At the GGA-PBEsol level, randomly placed Ti atoms on Al sites in RuAl [Pm-3m] (2.8 per 100 lattice sites, or 6% of the Al sites) shows a r.m.s. atomic displacement √⟨u²⟩ relative to the lattice sites of 0.01 angstrom and a largest principal strain against the perfect crystal at equal volume, in any cell, uncertain by up to 2 points of 0.1 %.

According to GGA-PBEsol, randomly located fluorine interstitial defects (F_i) in CuAl₂ [I4/mcm] (11.9 defects per 100 lattice sites) (remark: a cell changed shape, which a film might not allow) has a r.m.s. atomic displacement √⟨u²⟩ relative to the lattice sites of 0.28 angstrom, a largest principal strain against the perfect crystal at equal volume, in any cell, uncertain by up to 2 points of 3.8 % and an average interstitial–Al coordination number of 2.

According to GGA-PBEsol, a random distribution of Ni on the Ta sublattice of Ta [Im3̄m] (3.0 defects per 100 lattice sites) has a r.m.s. atomic displacement √⟨u²⟩ relative to the lattice sites of 0.03 angstrom and a largest principal strain against the perfect crystal at equal volume, in any cell, uncertain by up to 2 points of 0.2 %.

According to GGA-PBEsol, a random distribution of Sn on the Mo sublattice of Mo [Im3̄m] (12.0 defects per 100 lattice sites) has a r.m.s. atomic displacement √⟨u²⟩ relative to the lattice sites of 0.08 angstrom and a largest principal strain against the perfect crystal at equal volume, in any cell, uncertain by up to 2 points of 0.2 %.

According to GGA-PBEsol, a random distribution of S on the Al sublattice of NiAl [Pm3̄m] (Al-site fraction 6%, overall site fraction 2.8/100) has a r.m.s. atomic displacement √⟨u²⟩ relative to the lattice sites of 0.05 angstrom and a largest principal strain against the perfect crystal at equal volume, in any cell, uncertain by up to 2 points of 0.3 %.

According to GGA-PBEsol, randomly placed F atoms on N sites in HfN [Fm-3m] (2.9 per 100 lattice sites, or 6% of the N sites) has a r.m.s. atomic displacement √⟨u²⟩ relative to the lattice sites of 0.11 angstrom and a largest principal strain against the perfect crystal at equal volume, in any cell, uncertain by up to 2 points of 0.3 %.

According to GGA-PBEsol, a random distribution of Hf on the Si sublattice of NiSi [Pnma] (Si-site fraction 24%, overall site fraction 12.0/100) (remark: the lattice partly rebuilt itself on relaxing; a cell changed shape, which a film might not allow; not fully relaxed) has a r.m.s. atomic displacement √⟨u²⟩ relative to the lattice sites of 0.71 angstrom and a largest principal strain against the perfect crystal at equal volume, in any cell, uncertain by up to 2 points of 13.1 %.

At the GGA-PBEsol level, a random distribution of Mo on the Ti sublattice of TiSi₂ [Fddd] (Ti-site fraction 19%, overall site fraction 6.2/100) shows a r.m.s. atomic displacement √⟨u²⟩ relative to the lattice sites of 0.02 angstrom and a largest principal strain against the perfect crystal at equal volume, in any cell, uncertain by up to 2 points of 0.3 %.

At the GGA-PBEsol level, a random distribution of V on the W sublattice of W [Im3̄m] (6.0 defects per 100 lattice sites) shows a r.m.s. atomic displacement √⟨u²⟩ relative to the lattice sites of 0.01 angstrom and a largest principal strain against the perfect crystal at equal volume, in any cell, uncertain by up to 2 points of 0.1 %.

At the GGA-PBEsol level, randomly placed Ta atoms on Al sites in Al [Fm-3m] (2.9 per 100 lattice sites) shows a r.m.s. atomic displacement √⟨u²⟩ relative to the lattice sites of 0.04 angstrom and a largest principal strain against the perfect crystal at equal volume, in any cell, uncertain by up to 2 points of 0.5 %.